scalar-relativistic r2SCAN run on neutral Al atom interacting with a neutral Pt atom in vacuum, lowest state found, E(AB) − E(A) − E(B) (remark: not checked against measurements; lacks spin-orbit coupling, which matters here) finished: V(r = 1.5 Å) = 7.506 eV, V(r = 1.6 Å) = 2.714 eV, V(r = 1.8 Å) = -2.294 eV, V(r = 2 Å) = -4.053 eV
r2SCAN+rVV10 run on wurtzite GaN with Zn on 12.5% of the cation sites and Mo on 4.17% of the cation sites, stress-free, one quasi-random Ga40Zn6Mo2N48 cell (remark: not checked against measurements) finished: open-circuit LA velocity along c, v_L^D = 7.62 km/s
r2SCAN+rVV10 run on Cu(111) (clean surface), full inhibitor layer of acetic acid (bound by AcOH → C2H3O2* + ½ H2), lateral cell area 1.48 nm², 6.7 molecules per square nanometre finished: average oxygen–copper distance for the bonds that attach the adsorbate to the surface = 2.01 Å, average Bader charge on each molecule's largest adsorbed fragment = -0.64 e, inhibitor-induced change in the dipole moment of the cell, relative to the uninhibited surface, positive if its positive end points away from the surface = 1.23 e Å
r2SCAN+rVV10//rev-vdW-DF2 run on dissociation of adsorbed Si2H6 into adsorbed SiH3SiH2 and H on (CH3)3CN-precovered Mo(110) (1.7 (CH3)3CN per nm²), in-plane cell area 1.75 nm² (remark: the same calculation in rev-vdW-DF2 missed its lab check on clean surfaces' barriers; the saddle is mainly another motion than the bond's breaking) finished: reverse barrier referenced to the products adsorbed separately = 3.29 eV, energy of the activated complex relative to the reactant in the gas phase = -0.31 eV